DFT results

r²SCAN with HSE06's shift predicts that glassy boron silicon oxynitride (Si/(B+Si) = 0.44, N/(N+O) = 0.06) (remark: a learned potential made the glass) has a calculated optical gap E_opt from Tauc extrapolation of 6.84 eV and a n at 633 nm of 1.503.

r2SCAN gives amorphous Ta2O5-ZrO2-HfO2 (molar ratio 33.3:40:26.7) (remark: a learned potential made the glass) a static relative permittivity of 21.0.